Crystal  Space group  Theory  Remark  ΔH_f [eV/atom]
tetragonal TiAu3  P4/mmm  DFT (PBEsol)  -  -0.3
trigonal HgZn5Se6  P3m1  DFT (PBEsol)  -  -0.6
AgInSiSe4  I-4  DFT (PBEsol)  -  -0.4
trigonal Cd2Hg2STe3  P3m1  PET-MAD-S 1.6 (machine-learned potential)  -  -0.4
BaCdSn  Imm2  rev-vdW-DF2  -  -0.5
trigonal MgIr2Sn2  P-3m1  hybrid DFT (HSE06)  -  -0.4
Al2GeSi  Cm  hybrid DFT (HSE06)  doubtful: it includes the strain energy of another functional's geometry  0.2
rhombohedral NaRhSe2  R-3m  RPA@r2SCAN  -  -0.8
tetragonal HfVAl2  I4/mmm  PET-MAD-S 1.6 (machine-learned potential)  -  -0.3
CaCu2SiS4  I-42m  PET-MAD-S 1.6 (machine-learned potential)  -  -1.0
BaLa2TiO6  R3  MACE-MPA-0+D3(BJ) (machine-learned potential)  -  -3.4
monoclinic Cu2Te2S  C2/m  hybrid DFT (HSE06)  -  -0.1
orthorhombic SrPbTi2O6  Pmm2  DFT (PBEsol)  -  -2.8
monoclinic Al3Se2S2  C2/m  DFT (PBEsol)  -  -0.8
trigonal CuAu2NiIn  P3m1  DFT (LDA)  -  0.2
SnPdTe3S  Cm  BEEF-vdW  -  -0.1
monoclinic Ta3Al2Si4  C2  hybrid DFT (HSE06)  doubtful: it includes the strain energy of another functional's geometry  -0.5
hexagonal CaCuGe  P-6m2  mBEEF  doubtful: it relaxed to a cell whose proportions differ from the given one's by over 8%  -0.5
hexagonal CdWN2  P63mc  rev-vdW-DF2  -  -0.2
hexagonal PtNi5  P-6m2  DFT (r2SCAN)  -  0.1
Y3LuGaB3  Cm  SG4  -  -0.3
rhombohedral KNa2LaI6  R3  DFT (LDA)  doubtful: it includes the strain energy of another functional's geometry  -1.7
trigonal NaLiZnO2  P3m1  MACE-MPA-0 (machine-learned potential)  -  -1.7
orthorhombic Sr2Ru4Ge2AsP  Amm2  DFT (PBEsol)  -  -0.7